Calculated properties

According to DFT (r2SCAN), ScN [Fm-3m] (in tension along [100], other stresses relaxed) (remark: past the first instability in r2SCAN) has a distance between the Sc-N neighbours that the load stretches most (at 5% tensile strain) of 2.361 Å, a distance between the Sc-N neighbours that the load stretches most (at 7.5% tensile strain) of 2.417 Å, a distance between the Sc-N neighbours that the load stretches most (at 10% tensile strain) of 2.473 Å, a distance between the Sc-N neighbours that the load stretches most (at 12.5% tensile strain) of 2.530 Å, a distance between the Sc-N neighbours that the load stretches most (at 15% tensile strain) of 2.586 Å and a distance between the Sc-N neighbours that the load stretches most (at 17.5% tensile strain) of 2.642 Å.